First-principles data

B1 Mg3 N3 (P6₃/m) was studied in r2SCAN shifted to the HSE06 gap, where its RI at 589 nm (polarization ⊥ c) equals 2.29 and its RI at 589 nm (along c) equals 2.04.

Within r2SCAN+U, FeRhNbO6 (P42nm) is found to have an unsigned quadrupole coupling constant (QCC) of Nb of 36.2 MHz and a highest zero-field quadrupole resonance frequency of the Nb nuclei of 6.04 MHz.

Within DFT-r2SCAN, Au5 Mg2 (C2/c) is found to have a principal EFG component Vzz at the Mg site of 0.22 ×10²¹ V/m², a ηQ(Mg) of 0.91, an unsigned quadrupole coupling constant (QCC) of Mg of 1.06 MHz and a highest zero-field quadrupole resonance frequency of the Mg nuclei of 0.285 MHz.

Ga1 Se1 Te2 Y4 (P2/m) was studied in r2SCAN+rVV10, where its average QTAIM atomic volume of Y equals 16.9 Å³, its average QTAIM atomic volume of Ga equals 35.1 Å³, its average QTAIM atomic volume of Te equals 40.2 Å³ and its average QTAIM atomic volume of Se equals 32.9 Å³.